First-principles data

DD-PBE0 on HSE06 geometries predicts that Zn_Al in alpha-alumina (Q = +1, S = 1, ~C3) has a sum of Al atomic spin populations of -0.04 electrons, a sum of O atomic spin populations of 1.88 electrons and a sum of Zn atomic spin populations of 0.16 electrons. PBEsol on HSE06 geometries predicts that P_Al in aluminum nitride (net charge -1, electron spin 1/2, roughly Cs local symmetry) (remark: this charge is never the stable one) has a sum of Al atomic spin populations of 0.16 electrons, a sum of N atomic spin populations of 0.38 electrons and a sum of P atomic spin populations of 0.46 electrons.